When P on O's site in β-Ga2O3 [C2/m] (charge 0, spin 1/2, on the O site with 3 Ga at a mean 1.91 Å, about Cs symmetry, nucleus: Ga with 5 O at 1.95 to 2.18 Å and 1 P at 2.27 Å, 2.27 Å from the atom with the most spin, mean of 2 alike) is calculated with HSE06 (remark: this charge is never the stable one), the quadrupole coupling eQVzz/h of ⁶⁹Ga is -31.1 MHz, the field-gradient asymmetry η is 0.24, the net spin on the atom (in its Voronoi cell) is 0.017 electrons, the net s spin on the atom (in its PAW sphere) is 0.002 electrons, the net p spin on the atom (in its PAW sphere) is 0.004 electrons and the net d spin on the atom (in its PAW sphere) is 0.004 electrons.
When an O atom (bonded to 1 In and 3 Zn; 3.38 Å from the defect) at an O vacancy (charge 0; the missing O was bonded to 2 In, 1 Ga and 1 Zn; nearest metals Ga at 1.6 Å, In at 1.8 Å, Zn at 2.3 Å, In at 2.7 Å and In at 3.5 Å) in amorphous oxide with a metal composition of In:Ga:Zn = 5:1:6 is calculated with LAK on r2SCAN geometries (remark: such values missed their lab check; a learned potential made the glass; the sign means little, as η is near 1), the quadrupole coupling C_Q of ¹⁷O is 1.06 MHz.
When a C atom (in C4H10Al; bonded to 3 H and C; 1.5 Å above the adsorbate-free surface's top heavy atom) of the adsorbed product of the step O-H* + AlEt3 → O-AlEt2* + C2H6 on (101) surface of α-cristobalite SiO2 with a single-silanol density of 4.9 nm⁻² (adsorption density 0.61 nm⁻²) is calculated with r2SCAN ΔSCF on r2SCAN+rVV10 geometries (remark: its lab check passed, but had no case like this; the product may have lower forms), the core-level C 1s binding energy (from the vacuum level of the adsorbate-free surface, calibrated to one measured line) is 289.46 eV.
We ran scalar-relativistic r2SCAN on an isolated pair of neutral Ir and Au atoms (lowest electronic state found, spin-unrestricted) and found that its net number of unpaired spins (0.45 Å apart) is 2, its net number of unpaired spins (0.5 Å apart) is 0.00, its net number of unpaired spins (0.8 Å apart) is 2, its net number of unpaired spins (0.9 Å apart) is 2, its net number of unpaired spins (1 Å apart) is 2 and its net number of unpaired spins (1.1 Å apart) is 2.
When a Ga atom (neighbours O at 1.81, 1.84 and 1.85 Å; H at 1.82 Å; nearest metal Zn at 3.17 Å; 1.82 Å from the defect) with the most spin in its sphere at an O vacancy holding two H (charge +1; as H2; the missing O was bonded to 2 In, 1 Ga and 1 Zn; nearest metals Zn at 2.2 Å, Ga at 2.3 Å, In at 2.6 Å, In at 2.6 Å and Ga at 3.2 Å) in amorphous InGaZnO4 of low density (4.75 g/cm³) is calculated with r2SCAN (remark: a learned potential made the glass; this form is never the stable one in HSE06), the net s spin on the atom (in its PAW sphere) is 0.076 electrons, the net p spin on the atom (in its PAW sphere) is 0.104 electrons and the net d spin on the atom (in its PAW sphere) is 0.010 electrons.
When a single Rh adatom at a B-type step on Rh(111) with Mg in every other edge site is calculated with transition-state theory on RPBE with PBEsol's prefactor (remark: the same calculation in r2SCAN+rVV10 missed its lab check on barriers; the adatom is metastable, as it's lower once it enters or rearranges the surface; the added element's arrangement is assumed; the prefactor is assumed, and may be tenfold off), the rate per path of descending the step by exchange (25 °C) is 2e+07 s⁻¹, the rate per path of descending the step by exchange (100 °C) is 2e+08 s⁻¹, the rate per path of descending the step by exchange (250 °C) is 2.9e+09 s⁻¹ and the rate per path of descending the step by exchange (400 °C) is 1.2e+10 s⁻¹.
When gaseous SiI3CH3 (10 Pa diluted in 100 Pa N2) is calculated with unimolecular rate theory on r2SCAN-D4//PBE0-D3(BJ) (remark: the same calculation in ωB97M-V missed its lab check on main-group rates), the log10 of an upper bound on the total one-step unimolecular decomposition rate in s⁻¹ (100 °C) is -21.4, the log10 of an upper bound on the total one-step unimolecular decomposition rate in s⁻¹ (200 °C) is -13.1, the log10 of an upper bound on the total one-step unimolecular decomposition rate in s⁻¹ (300 °C) is -7.8, the log10 of an upper bound on the total one-step unimolecular decomposition rate in s⁻¹ (400 °C) is -4.2 and the temperature at which an upper bound on the total one-step unimolecular decomposition rate reaches 0.01 s⁻¹ is 485 °C.
We ran optB88-vdW//rev-vdW-DF2 on decomposition of adsorbed Mo(PF2)2(PF3)2 to adsorbed Mo(PF2)2(PF3) and adsorbed PF3 on the Mo(110) surface (remark: this method puts whole depositions too far uphill; a ligand is bound by another atom than usual) and found that its reaction energy (each species adsorbed separately) is -0.41 eV.
We ran ωB97M-V without VV10//ωB97X-D3(BJ) on gaseous SiH2(NEt2)2 (name: bis(diethylamino)silane (BDEAS)) (remark: not checked against measurements) and found that its mean static electronic polarizability is 21.3 Å³.
We ran ωB97M-V//ωB97X-D3(BJ) on the gas-phase dissociation Mo(OEt)⁺ → Mo + OEt⁺ (rearranged) (remark: not checked against measurements) and found that its dissociation energy at 0 K is 2.26 eV.
When titanium replacing germanium (Ti_{Ge}) in argutite (GeO2) is calculated with DD-RSH-CAM (remark: not converged with the cell's size; less sure for a partly filled d or f shell; the host's gap may be too wide; this method missed its lab check), the transition level above valence band (+1/0) is 0.95 eV and the transition level below conduction band (+1/0) is 4.29 eV.
We ran ωB97X-D3(BJ) on gaseous ZrBr3 (name: zirconium tribromide) and found that its Hirshfeld charge on the Zr atom is 0.48 e, its Hirshfeld charge on each Br atom is -0.16 e, its Hirshfeld spin population on the Zr atom is 0.96 and its Hirshfeld spin population on each Br atom is 0.01.
We ran r2SCAN+rVV10 on O at the coincidence interface between Cu(111) and bilayer graphene (0.66 nm² per solute atom, 12:13 coincidence of surface unit cells, 16.1° in-plane rotation, strain in graphene of -1.5% and -1.5%) (remark: the same calculation in r2SCAN missed its lab check; an idealized interface, with no sites tried inside the graphene) and found that its Rice-Wang change in the work of separation per solute atom (negative if embrittling) (solute on the Cu fracture surface) is -0.18 eV and its change in the work of separation per area (solute on the Cu fracture surface) is -0.04 J/m².
We ran ωB97M-V//ωB97X-D3(BJ) on gaseous GeMe2F2 (name: difluorodimethylgermane) (remark: not checked against measurements; the ion is at best metastable) and found that its anion vertical detachment energy is 2.10 eV.
When one K atom on free-standing monolayer 1H-WSe2 with two neighbouring Se vacancies in the upper face is calculated with r2SCAN+rVV10 (remark: not checked against measurements), the barrier to pass through the sheet from where it lands (from above) is 8.06 eV and the barrier to pass through the sheet from where it lands (from below) is 7.58 eV.
When the reaction Si-CH3 + NH3 → Si-NH2 + CH4 of one molecule with one Si-CH3 bond in porous organosilicate glass (SiCOH) with two methyl groups to three Si (modelled as Si27C18O45H54) (at one 1.84 Å bond picked as typical, with the attacked Si bonded to 3 O and 1 C, and the leaving C to 3 H and 1 Si at angles of 111°, 111° and 112° to the bond) is calculated with r2SCAN+rVV10 (remark: this method missed its lab check on reaction energies; the glass is a bond-switching model), the free energy of reaction (each gas at 1 bar, with the by-product removed to the gas, 25 °C) is -0.66 eV, the free energy of reaction (each gas at 1 bar, with the by-product removed to the gas, 400 °C) is -0.62 eV and the free energy of reaction (each gas at 1 bar, with the by-product removed to the gas, 900 °C) is -0.56 eV.
We ran r2SCAN+rVV10 on the reaction Si-O + HF → Si-F + H-O of one molecule with one Si-O bond in PSG with a 1:8 P:Si atomic ratio (modeled as Si32P4O74) (attack on the Si of an SiO4 unit at one 1.63 Å bond chosen for a low saddle point, leaving O shared by 2 Si with a bridging angle of 127°) (remark: this method missed its lab check on reaction energies; the glass is a bond-switching model) and found that its reaction energy (from the free gas and the empty glass, negative if favourable) is -0.52 eV.
When L11 PtCu is calculated with PBEsol, the lattice constant a is 2.700 Å and the lattice constant c is 12.7358 Å. Experimentally, it has a = 2.7, c = 12.9 Å (L1_1 (rhombohedral, ordered)).
When the Ta_W-V_S defect pair in a free-standing 2H-WS2 monolayer is calculated with r2SCAN+rVV10 (remark: such values missed their lab check), the transition level above valence band (+1/0) is -0.27 eV, the transition level below conduction band (+1/0) is 2.25 eV, the transition level relative to the vacuum level (+1/0) is -6.23 eV, the transition level above valence band (0/-1) is 0.55 eV, the transition level below conduction band (0/-1) is 1.42 eV and the transition level relative to the vacuum level (0/-1) is -5.40 eV.
We ran DD-r2SCAN on cadmium replacing hafnium (Cd_{Hf}) in m-HfO2 (total magnetic moment 2 μB for q = +2 and 1 μB for q = +1) (remark: the same atoms are lower as another defect; such values missed their lab check) and found that its effective phonon energy (charge +2, along the +2/+1 configuration coordinate) is 26 meV, its relaxation energy (charge +1, from the geometry of charge +2) is 1.25 eV, its Huang Rhys factor (charge +1, from the geometry of charge +2) is 36, its effective phonon energy (charge +1, along the +2/+1 configuration coordinate) is 29 meV and its emission width at 0 K (electron capture at charge +2) is 0.49 eV.
When an O atom (bonded to 3 In and 1 Zn; 3.14 Å from the defect) at interstitial H (charge -1; as a hydroxyl; nearest metals In at 2.6 Å, Zn at 2.7 Å, In at 2.7 Å, In at 2.7 Å and Zn at 2.8 Å) in amorphous indium-zinc oxide (2:1 In:Zn) is calculated with HSE06 on r2SCAN geometries (remark: such values missed their lab check; a learned potential made the glass; it may ionize in a larger cell; metals trap two of the electrons, and in HSE06 such forms are almost never as stable as charge +1), the quadrupole coupling C_Q of ¹⁷O is -1.81 MHz.
When the reaction SiI(CH3)3* → Si(CH3)3* + I* on Cu(111) is calculated with rev-vdW-DF2 (remark: not checked against measurements), the reaction energy (each species adsorbed separately) is -0.65 eV.
We ran B2GP-PLYP-D3(BJ)//ωB97X-D3(BJ) on the reaction NbFCl(g) + e⁻ → NbCl(g) + F⁻(g) (remark: not checked against measurements) and found that its thermochemical threshold energy at 0 K is 3.17 eV.
We ran r2SCAN-D4//ωB97X-D3(BJ) on gaseous GaMe2 (name: dimethylgallium) (remark: not checked against measurements) and found that its vertical ionization energy is 7.10 eV, its adiabatic ionization energy is 6.00 eV, its vertical electron affinity is 0.48 eV, its adiabatic electron affinity is 0.88 eV and its anion vertical detachment energy is 1.15 eV.
We ran PBEsol on magnesium on a lattice site (Mg_{Ge}) in diamond-cubic Ge [Fd-3m] (q = -2) (remark: the host's gap nearly or wholly closes in this functional; sensitive to a small gap between the defect's levels) and found that its on-site force constant of Mg (in any direction) is 7.9 eV/Å².
We ran PBE0-D3(BJ) on gaseous Ba(tfac)2 (tfac: trifluoroacetylacetonato) and found that its dipole moment is 3.26 D, its HOMO energy is -7.01 eV, its calculated HOMO-LUMO gap is 5.11 eV, its zero-point energy is 466.1 kJ/mol, its standard entropy at 298 K is 691 J/(mol K) and its harmonic wavenumber of the strongest infrared band is 1682 cm-1.
When iridium in place of aluminum at an asymmetric 52.2° Σ75 (3 -4 0)/(2 -11 10) grain boundary in IrAl with the CsCl structure (lowest-energy configuration found, 1.49 antisites/nm²) is calculated with PBEsol (remark: not checked against measurements; a lower structure may exist), the segregation energy from a substitutional site in bulk IrAl (negative if bound) (mean per antisite atom) is -2.01 eV.
We ran r2SCAN on NaCl-type GaN with Sc substituting 33.3% of the cations (unstressed, disorder represented by a single Ga32Sc16N48 quasirandom cell) (remark: the same calculation in r2SCAN+rVV10 missed its lab check) and found that its energy relative to the wurtzite phase is 409.2 meV per formula unit.
When wurtzite AlN with Sc on 8.33% of the cation sites ((0001) film at -3% biaxial strain, one quasi-random Al44Sc4N48 cell, single domain) is calculated with r2SCAN+rVV10 (remark: not checked against measurements), the elastic constant C11 is 428 GPa, the elastic constant C12 is 183 GPa, the elastic constant C13 is 125 GPa, the elastic constant C33 is 418 GPa and the elastic constant C44 is 99 GPa.
We ran HSE06+rVV10 on r2SCAN+rVV10 geometries on one K atom on free-standing monolayer 1H-MoS2 with two neighbouring empty S columns (where it lands, in a periodic sheet of 77 atoms) and found that its highest filled level relative to the vacuum (on the atom's side) is -5.26 eV and its lowest empty level relative to the vacuum (on the atom's side) is -4.07 eV.
We ran transition-state theory on HSE06-D3(BJ)//r2SCAN+rVV10 on Mo(CO)6 adsorbed on a full inhibitor layer of 1-octanethiol (bound by OctSH + OH* → C8H17S* + H2O; 4.5 per nm²), less one molecule per cell, on amorphous Al2O3 film surface with an areal OH density of 7.2/nm² (1.11 nm² periodic slab model) (remark: not checked against measurements; one patch of a glass that a learned potential made; the slab has a lower form; with estimated vibrations) and found that its Arrhenius activation energy of molecular desorption (250 °C) is 0.39 eV, its log10 of the rate constant of molecular desorption in s⁻¹ (150 °C) is 11.7 and its log10 of the rate constant of molecular desorption in s⁻¹ (250 °C) is 12.6.
We ran HSE06 on near-interfacial V_O in an amorphous HfO2/InGaZn4O7 bilayer, both layers amorphous (a-InGaZn4O7 side, 6.6 Å from interface 2, local coordination 1 Ga + 1 In + 2 Zn) (remark: one site in one model; this method missed its lab check) and found that its isotropic Ga-69 hyperfine coupling of the atom with the most spin (charge state +1) is 2284.6 MHz.